[r²SCAN+rVV10] polar orthorhombic (Pca21) ZrO2 with Zn on 3.12% of the cation sites and compensating vacancies on 1.56% of the O sites, (001) film at -2% biaxial strain, one quasi-random Zr31ZnO63 cell, lowest unconstrained path found for polarization reversal in 32 formula units: volume per cation site (at the transition state) = 33.03 Å³, theoretical band gap (at the transition state) = 4.0 eV
[r²SCAN+rVV10] antipolar orthorhombic (Pbca) ZrO2 with N on 3.12% of the anion sites and F on 3.12% of the anion sites, stress-free, Zr32O60N2F2 cell: volume per cation site = 33.84 Å³
[r²SCAN+rVV10] wurtzite Al0.67Sc0.33N with 16.7% Y on the cation sublattice, (0001) film at -3% biaxial strain, one quasi-random Al24Sc16Y8N48 cell, uniform polarization reversal through the layered hexagonal structure: volume per cation site (at the transition state) = 21.98 Å³, c/a ratio (at the transition state) = 1.410, theoretical band gap (at the transition state) = 1.4 eV
[r²SCAN+rVV10] antipolar orthorhombic (Pbca) Hf0.75Zr0.25O2 with La on 6.25% of the cation sites and compensating vacancies on 1.56% of the O sites, stress-free, one quasi-random Hf23Zr7La2O63 cell: volume per cation site = 33.73 Å³
[r²SCAN+rVV10] sphalerite-type Al0.75Sc0.25N with 8.33% Ti occupancy of the cation sites and 8.33% C occupancy of the anion sites, stress-free, one quasi-random Al32Sc12Ti4C4N44 cell: volume per cation site = 23.14 Å³
[r²SCAN+rVV10] monoclinic Hf0.5Zr0.5O2 (P21/c) alloyed with Sn at 6.25% of the metal sites, clamped to the polar phase's (111) plane at +2% biaxial strain, in its own lowest orientation, one quasi-random Hf15Zr15Sn2O64 cell: volume per cation site = 33.55 Å³, mean in-plane stress (positive if tensile) = -2.0 GPa
[r²SCAN+rVV10] Pca21 ZrO2 with S replacing 6.25% of the anions, stress-free, Zr32O60S4 cell, lowest unconstrained path found for polarization reversal in 32 formula units: volume per cation site (at the transition state) = 35.01 Å³, theoretical band gap (at the transition state) = 2.8 eV
[r²SCAN+rVV10] cation-codoped polar orthorhombic Hf0.5Zr0.5O2 containing Y (12.5% of cation sites) and W (6.25% of cation sites), stress-free, one quasi-random Hf13Zr13Y4W2O64 cell, uniform polarization reversal with the polar and spacer layers swapping roles: volume per cation site (at the transition state) = 34.49 Å³, theoretical band gap (at the transition state) = 2.9 eV
[r²SCAN+rVV10] Pca21 HfO2 with S replacing 1.56% of the anions, stress-free, Hf32O63S cell, uniform polarization reversal through the tetragonal structure (remark: the tetragonal structure is no minimum here, so the path may pass by others): volume per cation site (at the transition state) = 33.54 Å³, theoretical band gap (at the transition state) = 4.2 eV
[r²SCAN+rVV10] wurtzite GaN with Ca on 8.33% of the cation sites and Si on 8.33% of the cation sites, (0001) film at +2% biaxial strain, one quasi-random Ga40Ca4Si4N48 cell, lowest unconstrained path found for polarization reversal in 48 formula units: volume per cation site (at the transition state) = 24.02 Å³, c/a ratio (at the transition state) = 1.594, theoretical band gap (at the transition state) = 1.9 eV
[r²SCAN+rVV10] polar orthorhombic (Pca21) Hf0.5Zr0.5O2 with Sr on 3.12% of the cation sites and compensating vacancies on 1.56% of the O sites, (111) film at +1% biaxial strain, one quasi-random Zr16Hf15SrO63 cell, uniform polarization reversal with oxygen crossing the cation planes, through Pbcm: volume per cation site (at the transition state) = 33.58 Å³, theoretical band gap (at the transition state) = 3.9 eV
[r²SCAN+rVV10] Hf0.25Zr0.75O2:Si (Pca2₁, Si on 6.25% of cation sites), stress-free, one quasi-random Zr23Hf7Si2O64 cell, uniform polarization reversal with oxygen crossing the cation planes, through Pbcm (remark: a more distorted form of the stress-free polar phase is lower): volume per cation site (at the transition state) = 32.99 Å³, theoretical band gap (at the transition state) = 4.4 eV
[r²SCAN+rVV10] cation-codoped polar orthorhombic HfO2 containing Al (6.25% of cation sites) and Ta (6.25% of cation sites), (001) film at -2% biaxial strain, one quasi-random Hf28Al2Ta2O64 cell, uniform polarization reversal with the polar and spacer layers swapping roles: volume per cation site (at the transition state) = 31.80 Å³, theoretical band gap (at the transition state) = 4.3 eV
[r²SCAN+rVV10] Ga-doped polar orthorhombic ZrO2 (Pca2₁) with Ga on 6.25% of cation sites and charge-compensating vacancies on 1.56% of O sites, (001) film at -3% biaxial strain, one quasi-random Zr30Ga2O63 cell, lowest unconstrained path found for polarization reversal in 32 formula units: volume per cation site (at the transition state) = 32.38 Å³, theoretical band gap (at the transition state) = 4.0 eV
[r²SCAN+rVV10] Eu-doped antipolar orthorhombic Pbca HfO2 with 18.8% Eu on the cation sites and 4.69% charge-compensating O vacancies on the O sites, stress-free, one quasi-random Hf26Eu6O61 cell (remark: a more distorted form of the stress-free antipolar phase is lower): volume per cation site = 34.36 Å³
[r²SCAN+rVV10] polar orthorhombic (Pca21) Hf0.5Zr0.5O2 with Ca on 3.12% of the cation sites and W on 3.12% of the cation sites, stress-free, one quasi-random Hf15Zr15CaWO64 cell, uniform polarization reversal with oxygen crossing the cation planes, through Pbcm: volume per cation site (at the transition state) = 32.80 Å³, theoretical band gap (at the transition state) = 2.8 eV
[r²SCAN+rVV10] wurtzite ZnO with Li on 4.17% of the cation sites and B on 4.17% of the cation sites, stress-free, one quasi-random Zn44Li2B2O48 cell, uniform polarization reversal through the layered hexagonal structure: volume per cation site (at the transition state) = 22.08 Å³, c/a ratio (at the transition state) = 1.358, theoretical band gap (at the transition state) = 1.4 eV
[r²SCAN+rVV10] rocksalt-structured ZnO with substitutional Mn at a cation fraction of 8.33%, stress-free, one quasi-random Zn44Mn4O48 cell: volume per cation site = 19.44 Å³, net spin moment of the cell (from a start with parallel spins) = 20 μB
[r²SCAN+rVV10] (Be, Sn) co-doped layered hexagonal AlN with 16.7% Be and 16.7% Sn on the cation sites, layers held flat, stress-free, one quasi-random Al32Be8Sn8N48 cell: volume per cation site = 20.55 Å³, c/a ratio = 1.355
[r²SCAN+rVV10] polar o-phase of Hf0.5Zr0.5O2 (Pca2₁), (011) film at +2% biaxial strain, one quasi-random Hf16Zr16O64 cell, uniform polarization reversal through the tetragonal structure (remark: the tetragonal structure is distorted): volume per cation site (at the transition state) = 34.45 Å³, theoretical band gap (at the transition state) = 4.8 eV
[r²SCAN+rVV10] polar orthorhombic (space group No. 29) Hf0.5Zr0.5O2 co-substituted with La (6.25% of cation sites) and Ce (3.12% of cation sites) plus compensating O-site vacancies (1.56% of O sites), stress-free, one quasi-random Zr15Hf14La2CeO63 cell, uniform polarization reversal through the tetragonal structure (remark: the tetragonal structure is distorted): volume per cation site (at the transition state) = 34.51 Å³, theoretical band gap (at the transition state) = 2.5 eV
[r²SCAN+rVV10] layered hexagonal (held flat) AlN with Ca on 8.33% of the cation sites and Sn on 8.33% of the cation sites, stress-free, one quasi-random Al40Ca4Sn4N48 cell: volume per cation site = 21.20 Å³, c/a ratio = 1.272
[r²SCAN+rVV10] Mg-doped polar orthorhombic Hf0.5Zr0.5O2 (Pca2₁) with Mg on 3.12% of cation sites and charge-compensating vacancies on 1.56% of O sites, (001) film at +3% biaxial strain, one quasi-random Zr16Hf15MgO63 cell, lowest unconstrained path found for polarization reversal in 32 formula units: volume per cation site (at the transition state) = 35.04 Å³, theoretical band gap (at the transition state) = 4.0 eV